With r2SCAN, we obtain for MgZnCd2TeSe3 [Cm] (remark: doubtful) a mean electronic relative permittivity of 6.138 and a long-wavelength refractive index (mean over directions) of 2.478.

Calculations on orthorhombic MoLaN₃ [No. 26] with PBEsol (remark: doubtful) yield a mean electronic relative permittivity of 14.96 and a long-wavelength refractive index (mean over directions) of 3.868.

With PBEsol, we obtain for monoclinic Bi₃SbO₂Te₄ [No. 8] (remark: doubtful) a mean electronic relative permittivity of 21.60 and a long-wavelength refractive index (mean over directions) of 4.647.

Calculations on monoclinic Na₃K₃O₂S [No. 8] with PBEsol (remark: doubtful) yield a mean electronic relative permittivity of 3.502 and a long-wavelength refractive index (mean over directions) of 1.871.